| compound | space group | case | method | remark | result | experimental value |
|---|---|---|---|---|---|---|
| TaNb5C3 | R3 | neutral Nb-on-Ta antisite defect (Nb_Ta), 36 atoms per supercell | r2SCAN+SOC | doubtful: the average over energy may be far from the value at the Fermi level itself, and can even change the other way | density of states within about 0.4 eV of the Fermi level 0.374 states/eV per atom | - |
| SrAl12 | I4/mmm | neutral Sr vacancy, 52-atom cell, Al-rich | HSE06 | doubtful: it includes the strain energy of another functional's geometry | defect formation energy 1.79 eV | - |
| ordered AcOBr0.75Cl0.25 | I4mm | - | LDA | - | mean electron mass 0.51 electron masses | - |
| Pd2Ag7 | P-31m | - | PBEsol | doubtful | density of states within about 0.4 eV of the Fermi level 0.359 states/eV per atom | - |
| BaNiO3 | P6_3mc | Hf-on-Ni substitution (Hf_Ni), 1/6 substitution | PBEsol | - | lattice constant a 5.649 Å; lattice constant c 4.880 Å; mean distance from the doped site to its 6 nearest neighbours 2.070 Å; change in volume per atom 4.094 % | - |
| Nb6VPt | I4/mmm | (100) surface, 4.6 Å film | r²SCAN | - | theoretical band gap 0.00 eV | - |
| BeZnS2 | - | (11-20)-cut slab, ~7 Å thick ({110} of the parent cubic lattice), outermost S replaced by Se | TASK | - | ionization potential 6.53 eV | - |
| HfTi2Si3 | C2 | - | SevenNet-0 (machine-learned potential) | - | volume 15.7 Å³ per atom | - |
| L10 NbIr | - | Ta-on-Nb substitution (Ta_Nb), 1/16 substitution | PBEsol | - | density of states within about 0.4 eV of the Fermi level 0.829 states/eV per atom | - |
| Li2Cu2TeO6 | C2/m | - | PBEsol | - | theoretical widest gap near the Fermi level 0.721 eV; theoretical gap between filled and empty levels 0.721 eV | - |
| KHS (100) | Cmcm | 9.3 Å slab | PBEsol | - | ionization potential 4.58 eV | - |
| YVN2 | P63/mmc | - | PBEsol | - | volume 10.9 Å³ per atom | - |
| ScGaSi2O7 | C2 | - | PBEsol | - | volume 10.9 Å³ per atom | - |
| ordered TaNbSe1.5S1.5 | Pm | - | PBEsol | - | density of states within about 0.4 eV of the Fermi level 0.424 states/eV per atom; shear modulus (Hill average) 53.39 GPa; Young's modulus (Hill average) 134.7 GPa; highest zone-centre vibration of the computed cell 401.4 cm⁻¹; energy of mixing from Nb4Se3S3 and Ta4Se3S3 in the Pm structure -3.578 meV/atom; Poisson's ratio (Hill average) 0.262 | - |
| Cu2CdGeSTe3 (010) | Cm | 8.4 Å slab | HSE06 | - | mean distance to the nearest neighbour 2.413 Å; distance between the film's outermost nuclei 8.573 Å; shortest distance between two atoms 2.176 Å | - |
| Y3Pd12Bi | P4/mmm | neutral Y interstitial (Y_i), 32 atoms per supercell | r²SCAN | - | largest shift of a host atom 1.292 Å | - |
| Sr2SbBr | I4_1/amd | - | PBEsol | without LO-TO splitting | top optical phonon 145 cm⁻¹ | - |
| Sr2AlNbO6 | Fm-3m | Cr-on-Nb substitution (Cr_Nb), 1/4 substitution | PBEsol | - | substitution energy 4.38 eV | - |
| ordered CaNi2P0.5As1.5 | C222 | - | vdW-DF2 | - | density of states within about 0.4 eV of the Fermi level 0.657 states/eV per atom | - |
| ordered Hf2TiSi0.5Ge1.5 | Cm | - | PBEsol | - | density of states within about 0.4 eV of the Fermi level 0.659 states/eV per atom; energy of mixing from Hf2TiSi2 and Hf2TiGe2 in the C2/m structure -11.28 meV/atom | - |
| CaMgSb2 (100) | Pmmn | 6.5 Å slab | r2SCAN+D3(BJ) | doubtful: it includes the strain energy of another functional's geometry | surface energy 1.00 J/m² | - |
| Zr2AuAg (110) | P4mm | 9.8 Å slab | HSE06 | doubtful: it includes the strain energy of another functional's geometry | surface energy 1.60 J/m² | - |
| rock-salt AgBr | - | neutral Cu interstitial defect (Cu_i), 32 atoms per supercell | optB88-vdW | - | theoretical widest gap near the Fermi level 0.445 eV; theoretical gap between filled and empty levels 0.000 eV | undoped AgBr (Fm-3m): band gap 2.7 eV (indirect) |
| Ta19VMo12 | I4mm | - | LDA | - | density of states within about 0.4 eV of the Fermi level 0.905 states/eV per atom | - |
| LaAl3O6 (001) | C2/c | 10.9 Å slab | r2SCAN+D3(BJ)-ATM | - | theoretical band gap 4.17 eV | - |
| Ru2NiAl2 | I4mm | - | PBEsol | - | energy of formation -0.40 eV per atom | - |
| U2Ni2Sn (100) | P4/mbm | 10.0 Å slab | LDA | - | net moment 0.33 μB per atom | - |
| Ta4AlS8 | F-43m | Br-on-S substitution (Br_S) (3-fold site), doped with 3.12% bromine | PBEsol | - | density of states within about 0.4 eV of the Fermi level 0.364 states/eV per atom | - |
| ordered Zr1.75Ti0.25O | P3m1 | - | r²SCAN | - | energy of formation -1.93 eV per atom | - |
| Pt3TiTeSe7 | Cm | isolated sheet, 1-layer-thick film | r2SCAN+rVV10 | - | cleavage energy 0.32 J/m² | - |
| TaMn4Al3 | P4/mmm | (110) surface, 6.3 Å film | PBEsol+DMFT | - | largest lasting moment of a d shell in the paramagnet 3.360 μB; largest instantaneous moment of a d shell 3.531 μB | - |
| GaSb | - | (100) film, about 14 Å thick, with Bi for the outermost Sb | PBEsol | - | theoretical band gap 0.00 eV | - |